Formula	Case	Theory	Remark	Free surface segregation energy E_seg (bulk Al substitutional reference, most stable site on either fracture surface, exothermic negative) [eV]
Zn at the Σ11 (113)[1-10] symmetric tilt grain boundary in fcc Al	one solute atom per 0.93 nm²	r2SCAN meta-GGA	not checked against measurements	-0.17